aminated monoclinic HfO2(001), with 3.8 bridging NH2 and 3.8 bridging OH per nm², then modified (added HF: 0.9 per nm²), recoil ejection of F from the surface, fluorine at a depth of 1.60 Å from the slab's highest atom, attached through 2 F–Hf bonds, recoiling perpendicularly outward, 0 K, 1.06 nm² cell | RPBE on r2SCAN geometries (remark: not checked against measurements) | frozen-atom removal energy (to take neutral F far away with every atom frozen): 6.88 eV
alpha-SnO, Ce on the Sn site (Ce$_\text{Sn}$) | HSE06 (remark: a further charge may be stable; this method missed its lab check) | highest stable charge: 1 e | lowest stable charge: 0.00 e
SiCl4 adsorbed on Si-terminated PtSi(011) (axes b < a < c) precovered with 3.8 CH3 per nm², A = 1.58 nm² | rev-vdW-DF2 (remark: this method missed its lab check on clean surfaces) | adsorption energy (negative if bound): -0.43 eV | change in adsorption energy from the clean surface (positive if weaker): -0.05 eV
a-InGaO (In:Ga = 2:1), Ga atom (bonded to 5 O; 3.48 Å from the defect) at interstitial H (charge -1; as a hydroxyl; nearest metals In at 2.8 Å, In at 2.8 Å, In at 3.0 Å, In at 3.0 Å and In at 3.2 Å) | r2SCAN (remark: not checked against measurements; a learned potential made the glass; metals trap two of the electrons, and in HSE06 such forms are almost never as stable as charge +1; includes a lasting rearrangement of the glass; without the cell's charged background, about 0.2 eV higher per unit of positive charge; with the core hole its sign may differ) | initial-state Ga 1s binding-energy shift (relative to its element's mean in the defect-free film): 0.10 eV | initial-state Ga 1s binding-energy shift (relative to the same atom without the defect): -0.04 eV
C2H5 adsorbed on Ru(0001) precovered with 2.5 acac per nm², 1.59 nm² cell, acac: acetylacetonate | rev-vdW-DF2 | shortest bond from adsorbate C to surface Ru: 2.18 Å | shortest bond from adsorbate H to surface Ru: 1.90 Å | longest C-H bond length within the adsorbate: 1.17 Å | C-C bond length within the adsorbate: 1.54 Å
InGaZnO$_{4}$ in the amorphous state, Zn atom (bonded to 5 O; 3.53 Å from the defect) at an O vacancy with one H 3.4 Å away (charge -1; as H on metal; the missing O was bonded to 3 In and 1 Ga; the metals nearest to the vacant site are Ga at 1.5 Å, Zn at 1.9 Å, Ga at 2.2 Å, Zn at 3.2 Å and Ga at 3.3 Å) | r2SCAN (remark: such values missed their lab check; a learned potential made the glass; metals trap two of the electrons, and in HSE06 such forms are almost never as stable as charge +1) | quadrupole coupling C_Q of ⁶⁷Zn: 28.4 MHz | field-gradient asymmetry η: 0.75
gaseous Cr(C6H6), name: (benzene)chromium | ωB97M-V//ωB97X-D3(BJ) | Cr 4s share of the orbital emptied by vertical ionization: 92 % | root-mean-square radius of the orbital emptied by vertical ionization: 2.0 Å
SnS2 in P-3m1, 1T polytype, in tension along [10-10], other stresses relaxed | r2SCAN+rVV10 | Young's modulus (at small strain): 123 GPa
2H-AlN, Hf–N complex (Hf$_\text{Al}$–N$_\text{i}$), charge 0, Cs symmetry, local vibrational mode: the only one | r2SCAN | harmonic wavenumber: 1117 cm-1 | harmonic wavenumber (¹⁵N in place of ¹⁴N at the defect's N): 1100 cm-1 | harmonic wavenumber (¹⁵N in place of ¹⁴N at an N 1.49 Å from the defect's N): 1101 cm-1
H-passivated In$_{0.5}$Ga$_{0.5}$P(001) with a 2×2 reconstruction, reaction SiH4(g) + H* → SiH3* + H2(g) (exchange with a surface group; the molecule's H atom bonds to the surface group's H atom, and the rest of the molecule stays on the surface) at a surface P atom, one hydrogen atom per dimer, 1.28 nm² surface cell | r2SCAN+rVV10 (remark: one random arrangement of the alloy) | H-H distance at the transition state (a bond that the reaction forms): 1.11 Å | P-H distance at the transition state (a bond that the reaction breaks): 1.61 Å
Zn-S bond-breaking step in wet etching of ZnS (modeled by the Zn(OH)(H$_{2}$O)$_{2}$-SH cluster) by liquid water, 3 extra explicit H2O, pure water, hydrolysis reaction | r2SCAN-D4/SMD//B3LYP-D4 (remark: this method missed its lab check; includes the metal's uptake of water; the metal may hold too few waters) | Gibbs energy of the reactant complex relative to the separated reactants (25 °C): -20.0 kJ/mol | Gibbs energy of the transition state relative to the separated reactants (Zn-O forms and Zn-S breaks, 25 °C): 43.6 kJ/mol | Gibbs energy of the product complex relative to the separated reactants (25 °C): 38.3 kJ/mol
gas-phase dissociative ionization e⁻ + Hf(iPr)(NMe2)3 → Hf(NMe2)3⁺ + iPr + 2 e⁻ | r2SCAN-D4//ωB97X-D3(BJ) (remark: not checked against measurements) | thermochemical threshold energy at 0 K: 8.00 eV
zinc-blende InP, O–O complex (O$_\text{P}$–O$_\text{P}$), charge +1, spin 1/2, about Cs symmetry, nucleus: P with 4 In at 2.56 to 2.63 Å, 4.46 Å from the atom with the most spin, mean of 2 alike | DD-PBE0 on HSE06 geometries (remark: this charge is never the stable one) | net spin on the atom (in its Voronoi cell): 0.019 electrons
a-InGaO (In:Ga = 1:5), 14 O atoms (those within 4 Å of the defect) at an O vacancy (charge +2; the missing O was bonded to 3 Ga; nearest metals Ga at 1.9 Å, Ga at 1.9 Å, Ga at 2.0 Å, Ga at 3.5 Å and Ga at 3.6 Å) | r2SCAN (remark: not checked against measurements; a learned potential made the glass; without the cell's charged background, about 0.2 eV higher per unit of positive charge) | mean initial-state O 1s binding-energy shift (relative to the same atoms without the defect): 0.13 eV
α-cristobalite SiO$_{2}$(101) surface with 4.9 single silanol groups/nm², reaction O-SiH(OH)2* + H2O → O-Si(OH)3* + H2 (co-reactant's ligand exchange; following O-H* + SiH(NMe2)3 → O-SiH(NMe2)2* + HNMe2 and then O-SiH(NMe2)2* + H2O → O-SiH(NMe2)(OH)* + HNMe2 and then O-SiH(NMe2)(OH)* + H2O → O-SiH(OH)2* + HNMe2; the grafted Si is bonded to one O of the surface), simulation cell of area 1.63 nm² | r2SCAN+rVV10 (remark: this method missed its lab check on barriers; a higher saddle may lie on the way) | activation barrier (from the adsorbed state): 1.76 eV | transition-state energy (relative to the separated reactants): 0.99 eV | reverse barrier (from the adsorbed products): 2.00 eV
AlAs in F-43m, one-dimensional strain normal to (110), laterally clamped | r2SCAN | volume change (at 18% tensile strain): 18.0 % | volume change (at 21% tensile strain): 21.0 % | volume change (at 24% tensile strain): 24.0 % | volume change (at 27% tensile strain): 27.0 % | volume change (at 30% tensile strain): 30.0 % | volume change (at 33% tensile strain): 33.0 %